Computed values

A C atom (in C8H20N2OTa; bonded to N and 3 C) of the adsorbed product of the step O-Ta(NtBu)(NEt2)2* + H2O → O-Ta(NtBu)(NEt2)(OH)* + HNEt2 (earlier: Ta(NtBu)(NEt2)3 binds at O-H and loses NEt2 as HNEt2) on hydroxylated hexagonal La<sub>2</sub>O<sub>3</sub>(0001) with a surface OH concentration of 10.0 × 10¹⁴ cm⁻² (coverage = 0.83/nm2) was studied in r2SCAN on r2SCAN+rVV10 geometries (remark: one of several forms of this termination; the surface is metastable, as it has a lower form; the product may have lower forms; a little less sure, as it converged slowly), where its Bader charge on core-ionised C, counting the hole's positive charge equals -0.62 e and its number of electrons gained by the adsorbate on core-hole formation from Bader analysis, which overestimates the charge transfer equals 0.15. Substitutional La on the Hf site adjacent to substitutional C on the O site in monoclinic HfO<sub>2</sub> (P2<sub>1</sub>/c, monoclinic) (charge +3, on the O site with 3 Hf at 2.04 to 2.14 Å, atom: C with 2 O at 1.30 to 1.33 Å and 2 Hf at 2.38 to 2.65 Å, part of the defect) was studied in r²SCAN, where its C Bader charge q (ground state) equals 1.14 e.